Calculated properties

When Pd_6/Si(100)-p(2×2), clean, asymmetric dimers (lowest form found, unreacted with the surface) is calculated with rev-vdW-DF2 (remark: the same calculation in r2SCAN+rVV10 missed its lab check; an atom lies within the surface; includes the cost of raising sunken adatoms to the surface; the intact adatom is only metastable; a larger cell may hold a lower, longer shape; rests on an intact structure that is metastable against reacting with the surface; the flat form isn't level), the average adatom–adatom binding energy per atom of the cluster, isolated-adatom reference (positive = attractive) is 0.25 eV and the single-atom removal energy, referenced to an isolated adatom on the surface is 0.28 eV.
When La-doped polar orthorhombic ZrO2 (Pca2₁) with La on 6.25% of cation sites and charge-compensating vacancies on 1.56% of O sites ((001) film at +1% biaxial strain, one quasi-random Zr30La2O63 cell, uniform polarization reversal with the polar and spacer layers swapping roles) is calculated with LDA (remark: not checked against measurements), the polarisation switching barrier is 28.3 meV per formula unit, the energy offset of the reversed-polarization state from the starting state, without dopant migration is 17.8 meV per formula unit and the Ps along c (ΔP/2) is 38.2 μC/cm2.
When the ligand transfer F* + AlCl(CH3)2 → CH3* + AlFCl(CH3), which hands CH3 to a top Zr atom (originally bonded to 5 F and 3 O; already with 2 CH3 in place of as many F) on F-terminated m-ZrO2(-111) (18.0 F nm⁻²) (1.33 nm² cell) is calculated with r2SCAN+rVV10 (remark: a surface atom is also pulled from its site; the starting surface has a lower form; the surface is metastable, as it has a lower form), the ZPE correction to the reaction energy (separated reactants → separated products) is -0.03 eV.
We ran r2SCAN+rVV10//rev-vdW-DF2 on the surface reaction WOF(a) → WF(a) + O(a) on the Si termination of tetragonal WSi2(112) in the presence of 9.6 preadsorbed O atoms per nm² (1.24 nm² cell) (remark: the same calculation in rev-vdW-DF2 missed its lab check on clean surfaces' barriers; the layer has a lower arrangement that the search missed; the barrier may be too high, as the path starts above the reactants' lowest state; the saddle has no imaginary mode on a rigid slab; the surface itself rearranges; the layer rearranges into a higher form than its reference, and a lower one may exist; the search may have missed a lower arrangement of the layer; may include a further rebuilding of the surface; the barrier may be too low, as DFT didn't follow the whole path) and found that its ΔΔE_TS (covered − clean, each vs. gas phase) is 0.80 eV.
When an ordered monolayer of the sulfonic acid C12H26O3S (R-SO3H → RSO3* + H*, R = dodecyl, H* on a surface anion) on bare tetragonal SrTiO3(001), TiO2-ended is calculated with r2SCAN+rVV10 on rev-vdW-DF2 geometries (remark: this kind of calculation missed its lab check), the packing density with the lowest energy per molecule among 2.2, 3.3 and 4.95 is 3.30 molecules/nm².
We ran rev-vdW-DF2 on the band of the umbrella of CH3 bonded to C (mixed with the antisymmetric deformation of CH3 bonded to C; one mode per cell) at the reacting site after the step Pt(MeCp)Me3 → Pt(MeCp)Me2* + Me* on Ir(111) with no preadsorbed species (1.0 nm² cell) (remark: such values missed their lab check in r2SCAN+rVV10; other bonds also changed, which the equation doesn't show; the product may have lower forms) and found that its harmonic vibrational frequency is 1326 cm^-1.
When H_i defect in amorphous In-Ti oxide, cation ratio In:Ti = 5:1 (155-atom sample no. 4) is calculated with HSE06 (remark: a learned potential made the glass; the activation energy is too high, to judge by measurements on In-Ga-Zn oxides), the percolation barrier for migration, referenced to the deepest site, charge +1 is 1.10 eV.
When a single interstitial In atom in a-WO3 (Fermi level at mid-gap) is calculated with PBEsol on r2SCAN geometries (remark: not checked against measurements; a learned potential made the glass), the ground-state charge state is 3 e.
When interstitial H (H_i) in MgSe2Zn (space group P-4m2, No. 115) (an ordered alloy, with the pure elements as reservoirs) is calculated with rev-vdW-DF2 with HSE06 band edges (remark: a lower state may be missing; not checked against measurements), the ΔHf (EF = E_VBM + Eg/2) is 1.19 eV and the energetically most favorable charge state, Fermi level halfway between VBM and CBM is 1 e.
We ran r²SCAN on an O vacancy with added H and F near the interface of amorphous Al2O3 on β-Ga2O3(-201) (1.1 Å into the β-Ga2O3 from interface 1) (remark: one site in one model; shallow levels aren't counted; its depth differs with its charge) and found that its stable charge across the gap of β-Ga2O3 is 2 e.
When interstitial Mg (Mg_i) in B3 aluminium arsenide (in the lowest form on its migration path) is calculated with HSE06 (remark: not checked against measurements), the Ω_rel for q = +2 with EF at the valence-band maximum is 16.1 Å3 and the trace of the relaxation volume tensor for q = +2, EF at the CBM is 9.2 Å3.
We ran r2SCAN+rVV10 on the reaction Sn(tfac)* + F* + Htfac(g) → Sn(tfac)2* + HF(g) (tfac = trifluoroacetylacetonate) at a top Sn atom (originally bonded to 5 O and 1 F) on fluorine-terminated rutile SnO2(110) at 9.3 F nm⁻² (1.29 nm² cell) (remark: not checked against measurements; a state may be metastable; sensitive to the slab's thickness) and found that its reaction energy of the ligand's uptake is 1.94 eV.
We ran B3LYP-D4/C-PCM on the second intermediate in the aqueous cleavage of the Si-Si bond of Si(OH)3-SiH2SiH3 (a cluster model of silicon) by HF (3 further explicit waters, etchant at 1 mol/L, associative path; at this point: with the bond broken and a new group on the center) and found that its interatomic distance r(Si-Si) for the bond to the departing group is 4.088 Å, its Si–F bond distance (new bond) is 1.613 Å and its ∠(new ligand–central atom–leaving group) is 150 degrees.
We ran HSE06 on r2SCAN geometries on an O atom (bonded to 3 Ga; 3.24 Å from the defect) at an O vacancy with one H 3.6 Å away (charge -1; as H on metal; the missing O was bonded to 1 In and 2 Ga; the metals nearest to the vacant site are In at 1.5 Å, Ga at 1.7 Å, In at 2.5 Å, Ga at 3.0 Å and Ga at 3.3 Å) in amorphous indium-gallium oxide (1:2 In:Ga) (remark: such values missed their lab check; a learned potential made the glass; metals trap two of the electrons, and in HSE06 such forms are almost never as stable as charge +1) and found that its C_Q (e²qQ/h) of ¹⁷O is 6.36 MHz.
When 1.56 at.% V-substituted Ge (Fd-3m, impurity density 6.8×10²⁰ cm⁻³) (periodic array of neutral dopants, at the undoped r2SCAN lattice, no spin-orbit coupling, conduction band edge taken at L) is calculated with TASK on r2SCAN geometries (remark: not checked against measurements), the V character of the CBM is 0.6 % and the exchange splitting of the conduction band minimum (minority minus majority spin) is 0.014 eV.
We ran harmonic transition-state theory on optB88-vdW//rev-vdW-DF2 on the reaction Rh(acac)(cod)* → Rh(cyclo[CH2CH2CHCHCH2CHCHCH])(acac)* + H* on Rh(211) precovered with 7.3 CO per nm² (1.78 nm² cell, acac: acetylacetonate, cod: 1,5-cyclooctadiene) (remark: the same calculation in rev-vdW-DF2 missed its lab check on clean surfaces' barriers; any barrier to entering the layer is left out; may be too fast, as any rise to the separated fragments isn't counted) and found that its log10 γ (reaction probability per gas-phase collision with the surface, no blocking by the layer, 300 °C) is -1.6.
When interstitial H near the interface of SiO2 on Si(001) under 1.5% biaxial tension (1.2 Å into the amorphous SiO2 from interface 1, bonded to 1 Si at charge +1, bonded to 1 H at charge -1, Fermi level at the VBM of Si, against H2 molecules) is calculated with HSE06 (remark: one site in one model; its rebonding leaves an atom further out short of a bond; the H stays a proton, with its electrons on the stack's own atoms; not checked against measurements), the defect formation energy E_f for q = 0 is 1.17 eV.
We ran r2SCAN-D4/SMD//B3LYP-D4 on the aqueous cleavage of the Si-H bond of SiH2(NH2)-H (a cluster model of hydrogen-rich nitride or polysilazane) by F⁻ (3 further explicit waters, etchant at 1 mol/L, associative path) (remark: this method missed its lab check) and found that its Int3 adduct free energy vs. free reactants (25 °C) is 20.8 kJ mol⁻¹, its ΔG_TS4 relative to the sum of the isolated reactants (Si-H scission, T = 25 °C) is 51.9 kJ mol⁻¹, its ΔG(I4) relative to reactants at infinite separation, bond broken, new group on the center, 25 °C is 21.0 kJ mol⁻¹, its free energy of TS5 (2 H transfers) relative to isolated reactants at 25 °C is 21.1 kJ mol⁻¹ and its product-complex free energy at 25 °C, referenced to the free reactants is -66.6 kJ mol⁻¹.
When Ti_i diffusion in fluorite calcium difluoride (path: the lowest for long-range travel, charge +2) is calculated with HSE06 (remark: the supercell may bias an open shell's anisotropy; not checked against measurements), the biaxial strain sensitivity of the activation energy for migration, (001) plane, tension positive, signed minimum over orientations is -154 meV/%, the biaxial strain sensitivity of the activation energy for migration, (001) plane, tension positive, signed maximum over orientations is -61 meV/%, the minimum strain derivative of the migration barrier over orientations, uniaxial stress along [110] (tensile strain positive) is -119 meV/% and the maximum strain derivative of the migration barrier over orientations, uniaxial stress along [110] (tensile strain positive) is 59 meV/%.
When interstitial Be (Be_i) in Ni3Si (trinickel silicide) (space group Pm-3m, No. 221) is calculated with r²SCAN, the partial charge on beryllium from Bader analysis is 1.48 e, the local magnetic moment on Be is 0 Bohr magnetons, the defect relaxation volume is 12.5 Å3, the d_min(Be-Ni) is 1.91 Å and the d_min(Be-Si) is 2.13 Å.
When a vacant oxygen site near the boundary between the Al2O3 overlayer and indium-terminated InP(001) (5.8 Å into the amorphous Al2O3 from interface 1, the upper cation-terminated (001) face of InP against Al2O3, at a site bonded to 3 Al) is calculated with r²SCAN (remark: one site in one model; one charge is only metastable; the same calculation in HSE06 missed its lab check), the +1/0 trap level above the InP valence band edge is 1.73 eV.
We ran rev-vdW-DF2//r2SCAN+rVV10 on the reaction O-H* + O-Pd(hfac)* → (O)2Pd* + Hhfac (later ligand exchange; following O-H* + Pd(hfac)2 → O-Pd(hfac)* + Hhfac; the grafted Pd is bonded to one O and one OH of the surface) on OH-terminated amorphous SiO2 (4.1 OH nm⁻²) (1.45 nm² cell) (remark: r2SCAN+rVV10 missed its lab check on barriers; may be largely strain; one patch of a glass that a learned potential made) and found that its activation barrier from the start of the path is 1.34 eV and its reverse barrier from the adsorbed products is 0.07 eV.
When the SiHCH3 adsorbate on the Si/Ti-terminated Ti5Si3(0001) facet is calculated with rev-vdW-DF2 (remark: this method missed its lab check; the program warned about an electronic state), the formation energy w.r.t. CH4(g) + SiH4(g) + H2(g) is -1.16 eV.
When aqueous [Ni(C2H2N3)(C2H3N3)(H2O)4]⁺ (octahedral, triplet, ligand bound by 2 ring N, protonated at ring N; ligand, in any protonation state: 1,2,4-triazole) is calculated with ωB97M-V/SMD//B3LYP-D4 with no outer waters, the lowest Wiberg bond order from Ni to the ligand's ring N is 0.22, the highest Wiberg bond order from Ni to the ligand's ring N is 0.25, the Ni–Ow Wiberg bond index (min) is 0.14 and the maximum Ni–OH₂ Wiberg bond index is 0.15.
We ran G0W0@ωB97X-D3(BJ)//ωB97X-D3(BJ) on gaseous MoMe(CO)3 (name: tricarbonyl(methyl)molybdenum) (remark: not checked against measurements) and found that its EB of occupied level 1 (numbered from the HOMO, degenerate levels grouped) is 7.8 eV, its EB of occupied level 2 (numbered from the HOMO, degenerate levels grouped) is 8.2 eV, its EB of occupied level 3 (numbered from the HOMO, degenerate levels grouped) is 8.4 eV, its EB of occupied level 4 (numbered from the HOMO, degenerate levels grouped) is 10.1 eV, its EB of occupied level 5 (numbered from the HOMO, degenerate levels grouped) is 10.8 eV and its EB of occupied level 6 (numbered from the HOMO, degenerate levels grouped) is 14.1 eV.
When a Sb-for-N substitution (Sb_N) in wurtzite aluminium nitride (space group P63mc, No. 186) (net spin 1 μB at charge +1 and 0 μB at charge 0) is calculated with HSE06 (remark: such values missed their lab check), the reorganisation energy λ for q = +1, starting at the q = 0 equilibrium geometry is 0.71 eV, the Huang–Rhys S of the final charge state +1 after a vertical transition at the geometry of charge state 0 is 13, the ħω_eff, charge state q = +1, along the +1/0 configuration coordinate is 45 meV, the reorganisation energy λ for q = 0, starting at the q = +1 equilibrium geometry is 0.77 eV, the Huang–Rhys S of the final charge state 0 after a vertical transition at the geometry of charge state +1 is 14 and the ħω_eff, charge state q = 0, along the +1/0 configuration coordinate is 46 meV.
We ran PBEsol on r2SCAN+rVV10 geometries on a Pca2_1 ZrO2 (100) slab in vacuum (6 cation layers) (polar axis c, 1×2 cell, bare, doped with 1 La for Zr and 1 F for O per 51 Å² cell, dopants in the middle layers) (remark: not checked against measurements) and found that its solution energy of lanthanum for host + hexagonal La2O3 + HF → La-doped host + monoclinic ZrO2 + H2O is -0.337 eV per La and its magnitude of the change in the vacuum-level step ΔE_vac due to doping is 0.25 eV.
We ran HSE06 on r2SCAN geometries on a Zn atom (bonded to 4 O at 1.84 to 2.24 Å) in amorphous Ga-Zn oxide (Ga:Zn = 1:2) (defect-free, quenched sample 7) (remark: such values missed their lab check; a learned potential made the glass) and found that its C_Q (e²qQ/h) of ⁶⁷Zn is 43.5 MHz.
When a Zn atom (bonded to 4 O; 3.18 Å from the defect) at interstitial H (charge -1; as a hydroxyl; nearest metals Zn at 2.5 Å, Zn at 2.6 Å, Zn at 2.7 Å, Zn at 2.8 Å and Zn at 2.9 Å) in amorphous indium-zinc oxide (1:2 In:Zn) is calculated with HSE06 on r2SCAN geometries (remark: such values missed their lab check; a learned potential made the glass; it may ionize in a larger cell; metals trap two of the electrons, and in HSE06 such forms are almost never as stable as charge +1; includes a lasting rearrangement of the glass), the C_Q (e²qQ/h) of ⁶⁷Zn is -3.9 MHz.
We ran harmonic transition-state theory on r2SCAN+rVV10//rev-vdW-DF2 on the reaction Al(CH3)3* + CuI* → Al(CH3)3I* + Cu* on Al/Cu-terminated η2-CuAl(001) (axes b < c < a) (remark: the same calculation in rev-vdW-DF2 missed its lab check on barriers; further bonds break past the saddle) and found that its log10 of the forward rate constant in site⁻¹ s⁻¹ at 200 °C and unit coverages is -1.2, its log10 of the forward rate constant in site⁻¹ s⁻¹ at 300 °C and unit coverages is 1.0, its log10 of the forward rate constant in site⁻¹ s⁻¹ at 400 °C and unit coverages is 2.5 and its log10 of the reverse rate coefficient in s⁻¹ per surface site at 300 °C, for unit coverages of the reacting species is 9.7.
When cation-codoped polar orthorhombic HfO2 containing Ba (6.25% of cation sites) and W (6.25% of cation sites) (stress-free, one quasi-random Hf28Ba2W2O64 cell, uniform polarization reversal with the polar and spacer layers swapping roles) is calculated with r2SCAN+rVV10 (remark: another path to the same state is lower), the transition-state cell volume normalised by the number of cation sites is 35.39 Å3 and the calculated electronic band gap (at the transition state) is 3.02 eV.
When the reaction CuCl* + H* → Cu* + HCl* on Al/Cu-terminated θ-CuAl2(101) is calculated with harmonic transition-state theory on optB88-vdW//rev-vdW-DF2 (remark: the same calculation in rev-vdW-DF2 missed its lab check on barriers; the saddle is only one stage's, and another may be higher; DFT didn't follow the whole path), the log10 of the forward rate constant in site⁻¹ s⁻¹ at 200 °C and unit coverages is -2.9, the log10 of the forward rate constant in site⁻¹ s⁻¹ at 300 °C and unit coverages is 0.0, the log10 of the forward rate constant in site⁻¹ s⁻¹ at 400 °C and unit coverages is 2.0 and the log10 of the reverse rate coefficient in s⁻¹ per surface site at 300 °C, for unit coverages of the reacting species is 11.0.